We ran DFT (r2SCAN) on LiSrN in P42/mmc (remark: no self-trapped carrier was found) and found that its hole self-trapping energy is 0.00 eV.
When Sr2Sn in Pnma is calculated with DFT (r2SCAN) (remark: no self-trapped carrier was found), the hole self-trapping energy is 0.00 eV.
When CuIn2AsTe2 in I-4m2 is calculated with DFT (r2SCAN) (remark: no self-trapped carrier was found), the hole self-trapping energy is 0.00 eV.